Calculated properties

Task: estimate the r2SCAN meta-GGA result for orthorhombic AlSiS (Cmcm, orthorhombic).
Answer: K_0 20 GPa

Task: estimate the r2SCAN meta-GGA result for tetragonal V₃W₂ (P4₂/mnm, tetragonal).
Answer: K_0 247 GPa